First-principles data

BaHf$_2$PbS$_8$Sr$_2$ (space group Amm2) was studied in r2SCAN+SOC (remark: doubtful: it includes the strain energy of another functional's geometry), where its energy of mixing from BaSrHfS4 and PbSrHfS4 in the Cmmm structure equals -4.932 meV/atom.